Cu3Cd2Al (P4132), slab: large
functional: r2SCAN
remark: −0.52 eV and −0.82 eV on other faces
r2SCAN-calculated hydrogen adsorption energy ΔE_H: -0.11 eV